Simulation summary

When Ag3In2Ni3 [No. 6] is calculated with GGA-PBEsol, the mean distance from the In site to its 11 nearest neighbours is 2.760 Å.